| Formula | Space group | Case | Functional | Result |
|---|---|---|---|---|
| 9R-barium manganese trioxide (10-14) surface | - | terminated by half a layer of O, with Mn beneath | r2SCAN+U | displacement of surface oxygen atoms away from the middle of the slab 0.43 angstrom |
| GeSi15 | P-1 | (113) surface, ending in GeSi15 over GeSi15 | DFT (r2SCAN) | displacement of surface germanium atoms away from the middle of the slab 0.63 angstrom |
| Ba2PdF6 (100) surface | Cmce, orthorhombic | terminated by half a layer of Pd, with 2 F beneath | DFT (r2SCAN) | displacement of surface palladium atoms away from the middle of the slab -1.16 angstrom |
| NiSi3P3 (001) surface | P21, monoclinic | P-terminated, with SiP beneath | DFT (r2SCAN) | displacement of surface phosphorus atoms away from the middle of the slab 0.06 angstrom |
| Sr3Ni2O6 (11-20) surface | R-3c, rhombohedral | terminated by 2 Sr, with 2 O beneath | r2SCAN+U | displacement of surface strontium atoms away from the middle of the slab -0.16 angstrom |
| Ba2MnZn2As2O2 (101) surface | I4/mmm, tetragonal | terminated by half a layer of MnO, with As beneath | DFT (r2SCAN) | displacement of surface manganese atoms away from the middle of the slab -0.25 angstrom; displacement of surface oxygen atoms away from the middle of the slab -0.22 angstrom |
| K3NbS4 | Pnma | (001) surface, ending in S over 2 K | r2SCAN+rVV10 | displacement of surface sulfur atoms away from the middle of the slab 0.15 angstrom |
| SrCaSnN | Cmcm | (001) surface, ending in SrCaSnN over SrCaSnN | DFT (r2SCAN) | displacement of surface strontium atoms away from the middle of the slab 0.24 angstrom; displacement of surface nitrogen atoms away from the middle of the slab -0.08 angstrom; displacement of surface calcium atoms away from the middle of the slab -0.06 angstrom; displacement of surface tin atoms away from the middle of the slab 0.13 angstrom |
| Th2Ag (110) surface | I4/mcm, tetragonal | terminated by half a layer of Ag, with Th beneath | DFT (r2SCAN) | displacement of surface silver atoms away from the middle of the slab -0.05 angstrom |
| SrCd2As2 | P-3m1 | (10-12) surface, ending in half a plane of Sr over Cd | r2SCAN+rVV10 | displacement of surface strontium atoms away from the middle of the slab -0.14 angstrom |
| Mn3WO6 (01-12) surface | R-3, rhombohedral | MnO2-terminated, with Mn beneath | r2SCAN+U | displacement of surface oxygen atoms away from the middle of the slab -0.08 angstrom; displacement of surface manganese atoms away from the middle of the slab -0.37 angstrom |
| AgMgVO4 (100) surface | Pnma, orthorhombic | O-terminated, with V, Ag and 3 O beneath | DFT (r2SCAN) | displacement of surface oxygen atoms away from the middle of the slab -0.15 angstrom |
| calcium nitride bromide (Ca2NBr) | R-3m, rhombohedral | (0001) face, terminated by half a layer of Br, with Ca beneath | DFT (r2SCAN) | displacement of surface bromine atoms away from the middle of the slab -0.16 angstrom |
| La3InTe6 | Cmc21 | (110) surface, ending in Te over LaTe | r2SCAN+rVV10 | displacement of surface tellurium atoms away from the middle of the slab -0.01 angstrom |
| cubic Laves phase YCo2 (100) surface | - | terminated by half a layer of Co, with Y beneath | DFT (r2SCAN) | displacement of surface cobalt atoms away from the middle of the slab -0.26 angstrom |
| LaAu (100) surface | Pnma, orthorhombic | La-terminated, with Au beneath | DFT (r2SCAN) | displacement of surface lanthanum atoms away from the middle of the slab -0.22 angstrom |
| Ca(H2SO4)2(HSO4)2 (001) surface | P-1, triclinic | HO-terminated, with O beneath | r2SCAN+rVV10 | displacement of surface hydrogen atoms away from the middle of the slab -0.08 angstrom; displacement of surface oxygen atoms away from the middle of the slab -0.06 angstrom |
| orthorhombic MnCoSi | Pnma | (101) surface, ending in MnSi over Mn | DFT (r2SCAN) | displacement of surface manganese atoms away from the middle of the slab -0.16 angstrom; displacement of surface silicon atoms away from the middle of the slab -0.03 angstrom |
| Li4NpO5 (110) surface | I4/m, tetragonal | Li-terminated, with O and Li beneath | DFT (r2SCAN) | displacement of surface lithium atoms away from the middle of the slab -0.16 angstrom |
| Sr2LaTa3O11 (010) surface | Immm, orthorhombic | terminated by half a layer of O, with half a layer of O and Sr2LaTa3O3 beneath | DFT (r2SCAN) | displacement of surface oxygen atoms away from the middle of the slab -0.46 angstrom |
| Sr3Fe2O7 | I4/mmm | (101) surface, ending in half a plane of O over FeO, O and Sr | DFT (r2SCAN) | displacement of surface oxygen atoms away from the middle of the slab -0.02 angstrom |
| CeB2O4Cl (010) surface | P-1, triclinic | Cl-terminated, with Ce, O and O beneath | r2SCAN+U | displacement of surface chlorine atoms away from the middle of the slab 0.33 angstrom |
| Sc4SeS2 (0001) surface | R-3m, rhombohedral | terminated by half a layer of Se, with Sc beneath | DFT (r2SCAN) | displacement of surface selenium atoms away from the middle of the slab -0.03 angstrom |
| ErAuAl (100) surface | Pnma, orthorhombic | Er-terminated, with Al beneath | DFT (r2SCAN) | displacement of surface erbium atoms away from the middle of the slab -0.31 angstrom |
| cubic zirconium trialuminide (110) surface | - | terminated by half a layer of Al, with ZrAl beneath | DFT (r2SCAN) | displacement of surface aluminum atoms away from the middle of the slab -0.09 angstrom |
| BaInNbO5 (110) surface | C2/c, monoclinic | O-terminated, with Ba beneath | DFT (r2SCAN) | displacement of surface oxygen atoms away from the middle of the slab -0.09 angstrom |
| Ba2Pd(AsO4)2 (10-1) surface | C2/m, monoclinic | O-terminated, with O beneath | DFT (r2SCAN) | displacement of surface oxygen atoms away from the middle of the slab 0.00 angstrom |
| CeOs2B2 (111) surface | Fddd, orthorhombic | Ce-terminated, with B beneath | DFT (r2SCAN) | displacement of surface cerium atoms away from the middle of the slab -0.03 angstrom |
| BaSnS3 (011) surface | Pnma, orthorhombic | Ba-terminated, with S beneath | r2SCAN+rVV10 | displacement of surface barium atoms away from the middle of the slab 0.10 angstrom |
| LuVO3 (100) surface | Pnma, orthorhombic | terminated by 2 O, with Lu beneath | r2SCAN+U | displacement of surface oxygen atoms away from the middle of the slab -0.20 angstrom |
| CsNb(PO4)2 | C2/m | (001) surface, ending in half a plane of Cs over O | DFT (r2SCAN) | displacement of surface cesium atoms away from the middle of the slab -0.33 angstrom |
| Cu2O(SO4) | C2/m | (001) surface, ending in O over S | DFT (r2SCAN) | displacement of surface oxygen atoms away from the middle of the slab 0.09 angstrom |